Calculated properties

crystal	symmetry	case	theory	remark	ballistic conductance per width [G₀/nm]	ballistic conductance per cross-sectional area [×10¹⁵ S/m²]	ratio to the bulk's ballistic conductance per area	ratio to the bulk's conductivity (at the same constant relaxation time)	ratio to the clean film's ballistic conductance (along the same crystal direction)
CuAl₂ (copper dialuminide)	I4/mcm	freestanding 0.99-nm-thick (110)-oriented thin film, 9 atomic layers, both faces Al-terminated and cut 1.35 Å above the next Al layer, with 4.9 H atoms/nm² adsorbed in an ordered layer on the top face, 300 K, current along [001]	r²SCAN	not checked against measurements	8.76	0.687	0.616	0.401	0.753